Calculated properties

Q: What does RPBE on rescaled r2SCAN geometries give for one P atom captured by the N monovacancy in TaN in P-6m2 (remark: not checked against measurements; the small cell strains the interstitial, raising its energy)?
A: The log10 of the vacancies per host atom needed to trap half of the P (100 °C) is -111.6, the log10 of the vacancies per host atom needed to trap half of the P (400 °C) is -61.6 and the log10 of the vacancies per host atom needed to trap half of the P (800 °C) is -38.5.

Q: What does r2SCAN give for P trapped at a vacancy of O in IrO2 in P42/mnm (remark: not checked against measurements)?
A: The log10 of the vacancies per host atom needed to trap half of the P (100 °C) is -35.1, the log10 of the vacancies per host atom needed to trap half of the P (400 °C) is -19.6 and the log10 of the vacancies per host atom needed to trap half of the P (800 °C) is -12.4.

Task: estimate the PBEsol on rescaled r2SCAN geometries result for one P atom captured by the Ti monovacancy in TiSi2 in Fddd (remark: not checked against measurements; the lowest interstitial has a host atom off its site, which may take a high barrier to reach; in the undisturbed crystal it would dissolve less, bind to vacancies more strongly and perhaps move faster).
Answer: log10 of the vacancies per host atom needed to trap half of the P (100 °C) -32.4, log10 of the vacancies per host atom needed to trap half of the P (400 °C) -18.0 and log10 of the vacancies per host atom needed to trap half of the P (800 °C) -11.3